Simulation summary

Task: estimate the r²SCAN+U result for Ce$_2$Br$_5$F$_2$ (space group Cmmm).
Answer: plasma frequency 0.23 eV, rms Fermi velocity 0.29 ×10⁵ m/s, resistivity times mean free path 367 ×10⁻¹⁶ Ω m², lowest plasma frequency 0.12 eV, highest plasma frequency 0.29 eV and resistivity times mean free path along best axis 231 ×10⁻¹⁶ Ω m²

Task: estimate the DFT-r2SCAN result for Y4PtIn12 (space group Im-3m).
Answer: mean Bader charge (Y) 1.51 e, mean Bader charge (Pt) -1.26 e and mean Bader charge (In) -0.40 e

Task: estimate the DFT-r2SCAN result for Ba$_2$O(SO$_4$) (space group C2/m).
Answer: mean Bader charge (Ba) 1.59 e, mean Bader charge (S) 4.05 e and mean Bader charge (O) -1.44 e

Task: estimate the r²SCAN+rVV10 result for InGaSe$_3$ (space group Cmc2$_1$).
Answer: electron mass within layers 0.16 m_e, electron density of states mass 0.15 m_e, effective density of conduction states at 300 K 1.5e+18 per cm³, distance to the next conduction band 0.64 eV, hole mass 0.80 m_e and hole mass within layers 1.3 m_e